compound  symmetry  system  method  result
VS2N3Cl2  #2  neutral nitrogen vacancy (Vac_N) (next to 1 S and 1 V), 32-atom cell  PBEsol+DMFT  largest screened d-shell local moment in the paramagnetic phase 1.225 μB; max. instantaneous d moment 1.909 μB
Mo2V2S5Se3  #1  indium substitutional on molybdenum (In_Mo) (next to 3 S and 3 Se), 1 in 4  PBEsol+DMFT  largest screened d-shell local moment in the paramagnetic phase 0.614 μB; max. instantaneous d moment 1.881 μB
naquite (FeSi)  -  titanium substitutional on iron (Ti_Fe), 25% Ti  PBEsol+DMFT  largest screened d-shell local moment in the paramagnetic phase 0.246 μB; max. instantaneous d moment 1.674 μB
NbMnRh6  #123  neutral manganese vacancy (V_Mn), 32-atom cell  PBEsol+DMFT  largest screened d-shell local moment in the paramagnetic phase 3.730 μB; max. instantaneous d moment 3.881 μB
SrNi3  #166  -  PBEsol+DMFT  largest screened d-shell local moment in the paramagnetic phase 0.292 μB; max. instantaneous d moment 0.979 μB; ratio of the quasiparticle effective mass to the band mass 2.059
HfGa2-type TiAl2  -  -  PBEsol+DMFT  largest screened d-shell local moment in the paramagnetic phase 0.110 μB; max. instantaneous d moment 1.651 μB
H2MnOCl2  #62  -  PBEsol+DMFT  largest screened d-shell local moment in the paramagnetic phase 4.877 μB; max. instantaneous d moment 4.889 μB
(0 0 1)-oriented Nb2Pt3 surface  #71  7.1 Å film  PBEsol+DMFT  largest screened d-shell local moment in the paramagnetic phase 0.241 μB; max. instantaneous d moment 1.742 μB; ratio of the quasiparticle effective mass to the band mass 1.117